We ran HSE06 on r²SCAN+rVV10 geometries on a 4-layer stack of BN in Ab Bc Cb Bc stacking (stacking sequence read from the bottom up, capital letters denote anions) (remark: not checked against measurements) and found that its V_2 − V_1 (mean electrostatic potential at each layer's atoms, layers numbered from the bottom) is 133.0 mV, its V_3 − V_2 (mean electrostatic potential at each layer's atoms, layers numbered from the bottom) is 3.1 mV and its V_4 − V_3 (mean electrostatic potential at each layer's atoms, layers numbered from the bottom) is -22.5 mV.

When a 4-layer stack of InSe in AbbA BccB CbbC BccB stacking (sites lettered from the bottom, anions in capitals) is calculated with HSE06 on r²SCAN+rVV10 geometries (remark: not checked against measurements), the V_2 − V_1 (mean electrostatic potential at each layer's atoms, layers numbered from the bottom) is 12.9 mV, the V_3 − V_2 (mean electrostatic potential at each layer's atoms, layers numbered from the bottom) is -0.5 mV and the V_4 − V_3 (mean electrostatic potential at each layer's atoms, layers numbered from the bottom) is -12.9 mV.

When a 5-layer stack of WS2 in AbA BcB CaC BcB CbC stacking (stacking sequence read from the bottom up, capital letters denote anions) is calculated with HSE06 on r²SCAN+rVV10 geometries (remark: not checked against measurements), the V_2 − V_1 (mean electrostatic potential at each layer's atoms, layers numbered from the bottom) is -41.7 mV, the V_3 − V_2 (mean electrostatic potential at each layer's atoms, layers numbered from the bottom) is -48.9 mV, the V_4 − V_3 (mean electrostatic potential at each layer's atoms, layers numbered from the bottom) is 48.3 mV and the V_5 − V_4 (mean electrostatic potential at each layer's atoms, layers numbered from the bottom) is -6.4 mV.

We ran optB86b-vdW on a stack of α-In2Se3 (fourfold side down), α-In2Se3 (fourfold side up) and α-In2Se3 (fourfold side down) (bottom to top) in AbBcA CaBbC AbBcA stacking (stacking sequence read from the bottom up, capital letters denote anions) (remark: not checked against measurements) and found that its V_2 − V_1 (mean electrostatic potential at each layer's atoms, layers numbered from the bottom) is 5.3 mV and its V_3 − V_2 (mean electrostatic potential at each layer's atoms, layers numbered from the bottom) is -14.9 mV.

When a 5-layer stack of WSe2 in AbA BcB CbC BcB AbA stacking (stacking sequence read from the bottom up, capital letters denote anions) is calculated with rev-vdW-DF2 (remark: not checked against measurements), the V_2 − V_1 (mean electrostatic potential at each layer's atoms, layers numbered from the bottom) is -41.9 mV, the V_3 − V_2 (mean electrostatic potential at each layer's atoms, layers numbered from the bottom) is -1.0 mV, the V_4 − V_3 (mean electrostatic potential at each layer's atoms, layers numbered from the bottom) is 1.0 mV and the V_5 − V_4 (mean electrostatic potential at each layer's atoms, layers numbered from the bottom) is 41.9 mV.

When a 3-layer stack of H-MoTe2 in AbA BcB CbC stacking (stacking sequence read from the bottom up, capital letters denote anions) is calculated with r²SCAN+rVV10 (remark: not checked against measurements), the V_2 − V_1 (mean electrostatic potential at each layer's atoms, layers numbered from the bottom) is -43.2 mV, the interlayer electron transfer from layer 1 up to layer 2 is 1.44 ×10¹² cm⁻², the V_3 − V_2 (mean electrostatic potential at each layer's atoms, layers numbered from the bottom) is -7.7 mV and the interlayer electron transfer from layer 2 up to layer 3 is 0.11 ×10¹² cm⁻².

We ran HSE06 on r²SCAN+rVV10 geometries on a 4-layer MoS2 slab in the AbA-BcB-CaC-AcA configuration (stacking sequence read from the bottom up, capital letters denote anions) (remark: not checked against measurements) and found that its V_2 − V_1 (mean electrostatic potential at each layer's atoms, layers numbered from the bottom) is -43.4 mV, its V_3 − V_2 (mean electrostatic potential at each layer's atoms, layers numbered from the bottom) is -51.9 mV and its V_4 − V_3 (mean electrostatic potential at each layer's atoms, layers numbered from the bottom) is -7.5 mV.

We ran HSE06 on r²SCAN+rVV10 geometries on 5-layer MoSe2 with AbA BcB CaC AbA BcB stacking (stacking sequence read from the bottom up, capital letters denote anions) (remark: not checked against measurements) and found that its V_2 − V_1 (mean electrostatic potential at each layer's atoms, layers numbered from the bottom) is -38.7 mV, its V_3 − V_2 (mean electrostatic potential at each layer's atoms, layers numbered from the bottom) is -47.9 mV, its V_4 − V_3 (mean electrostatic potential at each layer's atoms, layers numbered from the bottom) is -48.1 mV and its V_5 − V_4 (mean electrostatic potential at each layer's atoms, layers numbered from the bottom) is -54.5 mV.

When a stack of α-In2Se3-type In2S3 (fourfold side down), α-In2Se3-type In2S3 (fourfold side up) and α-In2Se3-type In2S3 (fourfold side down) (bottom to top) in AbBcA BaCcB CaAbC stacking (sites lettered from the bottom, anions in capitals) is calculated with rev-vdW-DF2 with spin-orbit coupling (remark: not checked against measurements), the V_2 − V_1 (mean electrostatic potential at each layer's atoms, layers numbered from the bottom) is 16.5 mV and the V_3 − V_2 (mean electrostatic potential at each layer's atoms, layers numbered from the bottom) is -5.2 mV.